First-principles data

Q: What does r2SCAN+rVV10 give for ScSbSe3 (No. 160) (absolute temperature 600 K)?
A: The lattice thermal conductivity along the a axis is 2.0 W m-1 K-1, the lattice contribution to the b-axis thermal conductivity is 2.0 W m-1 K-1 and the κ_ph ∥ c is 0.71 W m-1 K-1.

Task: estimate the r2SCAN+rVV10 result for Cu2MgSnTe4 (I-4) (at 300 K).
Answer: lattice thermal conductivity along the a axis 6.4 W m-1 K-1, lattice contribution to the b-axis thermal conductivity 6.4 W m-1 K-1 and κ_ph ∥ c 6.4 W m-1 K-1